Simulation summary

Q: What does r2SCAN meta-GGA give for KBiO₂ (C2/c, no. 15)?
A: The ΔE_f is -1.50 eV/atom.

Task: estimate the r2SCAN+U result for ZnFeGaO₄ (Imma, no. 74).
Answer: ΔE_f -1.90 eV/atom

Task: estimate the r2SCAN meta-GGA result for Cs2PaF7 (C2/c).
Answer: ΔE_f -3.77 eV/atom

Q: What does r2SCAN+rVV10 give for KPt₂Se₃ (R3̄m, no. 166)?
A: The ΔE_f is -0.71 eV/atom.